Computed values

optB88-vdW on rev-vdW-DF2 geometries predicts that an ordered monolayer of the thiol C6H6S (R-SH → RS* + ½ H2, R = phenyl) on adsorbate-free Ti(0001) surface (4.49 × 10¹⁴ molecules/cm², 2 per cell) (remark: this kind of calculation missed its lab check; r2SCAN+rVV10's magnetism here may be an artefact; such changes were mostly too negative; noisy by about 0.05 eV; a ring has leant over, and binds through its carbons; without spin, though the layer may be magnetic) has a work function difference (coated minus uncoated) of -1.67 eV.
DD-r2SCAN + one-dimensional multiphonon theory with HSE06 coupling predicts that the (Si_C–O_i) defect complex in 4H-SiC [P63mc] (at a cubic (k) C lattice site, total spin moment 1 μB in the +1 charge state and 0 μB in the 0 charge state) (remark: one charge is never the lowest (negative U); from an extrapolated curve; depends on where the coupling is taken; such values missed their lab check badly, and real capture can be far faster) has a direct MPE hole capture cross section at 300 K (initial charge 0) of 8.4e-16 cm².
HSE06 on r2SCAN geometries predicts that an O atom (bonded to 4 In; 2.45 Å from the defect) at interstitial H (charge -1; as H on metal; nearest metals Zn at 1.7 Å, In at 1.9 Å, In at 2.3 Å, In at 3.1 Å and In at 3.4 Å) in amorphous InZnO_x (In/Zn = 5/1) (remark: such values missed their lab check; a learned potential made the glass; usually not the lowest form at this charge) has a ¹⁷O NMR quadrupolar coupling parameter C_Q of 2.58 MHz.
RPBE//r2SCAN+rVV10 predicts that the reaction GeCl4(g) + H* → GeCl3* + HCl(g) (exchange with a surface group; the two bonds swap partners) at a surface Sn atom next to Ge on hydrogen-terminated Ge(001)-2×1 surface (A = 2.56 nm² per surface cell) (remark: not checked against measurements) has an energy of the separated products relative to the separated reactants of -0.17 eV.